{"formula": "trigonal InCuY", "sg": "P31m", "case": "Zn-on-Cu substitution (Zn_Cu) (next to 3 In and 6 Y), 1 in 9", "xc": "r²SCAN+rVV10", "density of states N(E) averaged over approximately E_F ± 0.4 eV [states/eV per atom]": 0.471}
{"formula": "Ti2WCuAl8", "sg": "Amm2", "case": "Hg substituting for Al (next to 6 Al, 2 Cu, 2 Ti and 2 W), 1 in 24", "xc": "HISS", "density of states N(E) averaged over approximately E_F ± 0.4 eV [states/eV per atom]": 0.282}
{"formula": "tetragonal TiScO", "sg": "P4/nmm", "xc": "HSE12+SOC", "density of states N(E) averaged over approximately E_F ± 0.4 eV [states/eV per atom]": 0.484}
{"formula": "cubic PdPtSc2", "sg": "Fm-3m", "xc": "TM", "density of states N(E) averaged over approximately E_F ± 0.4 eV [states/eV per atom]": 0.660}
{"formula": "B2 PdMn", "case": "Ag-on-Pd substitution (Ag_Pd), 1 in 16", "xc": "BLYP", "density of states N(E) averaged over approximately E_F ± 0.4 eV [states/eV per atom]": 0.721, "total spin magnetic moment of the cell [μB]": 0.000, "highest spin magnetic moment among all atomic sites [μB]": 3.707}
{"formula": "rhombohedral BiY6O12", "sg": "R-3", "case": "N-on-O substitution (N_O) (4-fold site), 8.33% N", "xc": "r²SCAN+D3(BJ)+SOC", "density of states N(E) averaged over approximately E_F ± 0.4 eV [states/eV per atom]": 0.010}
{"formula": "HfZrV4", "sg": "F-43m", "case": "Ta substituting for Hf, 1 in 4", "xc": "DFT-r2SCAN", "density of states N(E) averaged over approximately E_F ± 0.4 eV [states/eV per atom]": 1.885}
{"formula": "hexagonal AgPd", "sg": "P-6m2", "xc": "rev-vdW-DF2", "density of states N(E) averaged over approximately E_F ± 0.4 eV [states/eV per atom]": 0.500}
{"formula": "cubic ZnPdTi2", "sg": "F-43m", "xc": "r²SCAN+D3(BJ)", "density of states N(E) averaged over approximately E_F ± 0.4 eV [states/eV per atom]": 0.741, "spin polarisation in the vicinity of the Fermi level [%]": 56.77, "highest spin magnetic moment among all atomic sites [μB]": 1.244}
{"formula": "tetragonal Rh2ZrSc", "sg": "P4/mmm", "xc": "DFT-HSE06", "density of states N(E) averaged over approximately E_F ± 0.4 eV [states/eV per atom]": 0.569}
{"formula": "Heusler SnNi2Ti", "case": "Sb-on-Sn substitution (Sb_Sn), 1 in 8", "xc": "DFT-r2SCAN", "density of states N(E) averaged over approximately E_F ± 0.4 eV [states/eV per atom]": 0.582}
{"formula": "monoclinic TiZr4Hf3N8", "sg": "Cm", "xc": "r²SCAN+SOC", "density of states N(E) averaged over approximately E_F ± 0.4 eV [states/eV per atom]": 0.331}
{"formula": "monoclinic GaY6As2Se3", "sg": "C2/m", "case": "neutral antisite As on the Se sublattice (As_Se) (site 1 of 2), 36-atom cell", "xc": "HSE03", "density of states N(E) averaged over approximately E_F ± 0.4 eV [states/eV per atom]": 0.237}
{"formula": "tetragonal Ir3Ru", "sg": "P4/mmm", "case": "Cu-on-Ir substitution (Cu_Ir) (next to 8 Ir and 4 Ru), 1 in 24", "xc": "r²SCAN+rVV10", "density of states N(E) averaged over approximately E_F ± 0.4 eV [states/eV per atom]": 0.880}
{"formula": "Ca3Cu8Ga3", "sg": "P-1", "xc": "SCAN+rVV10", "density of states N(E) averaged over approximately E_F ± 0.4 eV [states/eV per atom]": 0.393}
{"formula": "monoclinic AgRuO4", "sg": "C2/c", "case": "neutral missing Ru atom (v_Ru), 24-atom cell", "xc": "AM05", "remark": "doubtful: the average over energy may be far from the value at the Fermi level itself, and can even change the other way", "density of states N(E) averaged over approximately E_F ± 0.4 eV [states/eV per atom]": 0.590}
{"formula": "monoclinic Nb6O", "sg": "C2/m", "case": "neutral missing Nb atom (v_Nb) (site 1 of 2), 28-atom cell", "xc": "DFT-PBEsol", "density of states N(E) averaged over approximately E_F ± 0.4 eV [states/eV per atom]": 0.857}
{"formula": "trigonal Sn2In4Au3", "sg": "P3m1", "case": "Sb-on-Sn substitution (Sb_Sn) (site 1 of 2), 1 in 8", "xc": "DFT-r2SCAN", "density of states N(E) averaged over approximately E_F ± 0.4 eV [states/eV per atom]": 0.339}
{"formula": "Ag5SnSe6", "sg": "C2/m", "xc": "DFT-HSE06", "density of states N(E) averaged over approximately E_F ± 0.4 eV [states/eV per atom]": 0.350}
{"formula": "Cd3SnSe4", "sg": "P4/mmm", "xc": "BEEF-vdW", "density of states N(E) averaged over approximately E_F ± 0.4 eV [states/eV per atom]": 0.161}
{"formula": "CrB-type SrGe", "sg": "Cmcm", "case": "Ba-on-Sr substitution (Ba_Sr), 1 in 16", "xc": "DFT-r2SCAN", "density of states N(E) averaged over approximately E_F ± 0.4 eV [states/eV per atom]": 0.333}
{"formula": "tetragonal AgMgBa", "sg": "I4/mmm", "case": "neutral missing Mg atom (v_Mg), 30-atom cell", "xc": "DFT-r2SCAN", "density of states N(E) averaged over approximately E_F ± 0.4 eV [states/eV per atom]": 0.710}
{"formula": "tetragonal AuPt8", "sg": "I4/mmm", "case": "neutral antisite Au on the Pt sublattice (Au_Pt) (next to 1 Au and 11 Pt), 27-atom cell", "xc": "DFT-PBEsol", "density of states N(E) averaged over approximately E_F ± 0.4 eV [states/eV per atom]": 1.417}
{"formula": "monoclinic Ga2Sr3GeSi", "sg": "C2", "case": "As-on-Ge substitution (As_Ge), 1 in 5", "xc": "r²SCAN+D3(BJ)", "density of states N(E) averaged over approximately E_F ± 0.4 eV [states/eV per atom]": 0.295}
{"formula": "purple plague (Al2Au)", "case": "Ni-on-Al substitution (Ni_Al), 1 in 16", "xc": "vdW-DF3-opt2", "density of states N(E) averaged over approximately E_F ± 0.4 eV [states/eV per atom]": 0.383}
{"formula": "trigonal MoNb2Se2Te4", "sg": "P3m1", "case": "Cl-on-Se substitution (Cl_Se) (site 1 of 2), 1 in 8", "xc": "r²SCAN+rVV10", "remark": "doubtful: the cells may differ in a second way, such as a distortion that only some of them made, so their differences needn't come from the stated change", "density of states N(E) averaged over approximately E_F ± 0.4 eV [states/eV per atom]": 0.663}
{"formula": "orthorhombic Co13V3", "sg": "Amm2", "case": "neutral antisite Co on the vanadium sublattice (Co_V) (next to 10 Co and 2 V), 32-atom cell", "xc": "BEEF-vdW", "remark": "doubtful", "density of states N(E) averaged over approximately E_F ± 0.4 eV [states/eV per atom]": 1.175, "spin polarisation in the vicinity of the Fermi level [%]": -43.84, "total spin magnetic moment of the cell [μB]": 28.19, "highest spin magnetic moment among all atomic sites [μB]": 1.707}
{"formula": "SrMg2In9", "sg": "P4/mmm", "case": "neutral Sr-on-In antisite (site 3 of 4), 24-atom cell", "xc": "DFT (LDA)", "density of states N(E) averaged over approximately E_F ± 0.4 eV [states/eV per atom]": 0.455}
{"formula": "orthorhombic Ni9PtMn2", "sg": "Cmmm", "case": "neutral N in an interstitial position (N_i), 24-atom cell", "xc": "DFT-r2SCAN", "density of states N(E) averaged over approximately E_F ± 0.4 eV [states/eV per atom]": 0.837, "spin polarisation in the vicinity of the Fermi level [%]": -49.23, "total spin magnetic moment of the cell [μB]": 25.71, "highest spin magnetic moment among all atomic sites [μB]": 3.595}
{"formula": "Ti2RhNiSb2", "sg": "R3m", "case": "Ga substituting for Sb (next to 3 Ni, 1 Rh and 6 Ti), 1 in 8", "xc": "DFT-HSE06", "density of states N(E) averaged over approximately E_F ± 0.4 eV [states/eV per atom]": 0.403}
{"formula": "tetragonal Ga4Zn3MgBa2", "sg": "P-4m2", "case": "neutral Ba self-interstitial (Ba_i), 30-atom cell", "xc": "DFT (LDA)", "density of states N(E) averaged over approximately E_F ± 0.4 eV [states/eV per atom]": 0.432}
{"formula": "hexagonal SnRhMg2", "sg": "P63/mmc", "xc": "r²SCAN+rVV10", "remark": "doubtful", "density of states N(E) averaged over approximately E_F ± 0.4 eV [states/eV per atom]": 0.352}